compound  space group  method  theoretical widest gap near the Fermi level [eV]  theoretical gap between filled and empty levels [eV]
Mo2S2SeTe  No. 187  LDA  0.281  0.281